Calculated properties

Crystal; Symmetry; System; Theory; Result
tetragonal intermetallic KLaBi; I4/mmm; under +4.5% shear between [001] and [100]; GGA-PBE; "average nearest-neighbour interatomic distance 3.509 Å; minimum first-shell coordination distance d_min of Bi 3.389 Å; distance from Bi to its farthest first-shell neighbor 3.923 Å"
ordered VS₀.₅Se₁.₅; -; nanosheet; GGA-PBEsol; "average nearest-neighbour interatomic distance 2.398 Å; vertical distance between the top and bottom atoms 3.248 Å; unit cell dimension a 3.234 Å; lattice parameter b 5.600 Å; average of the 6 shortest interatomic distances from the V site 2.437 Å"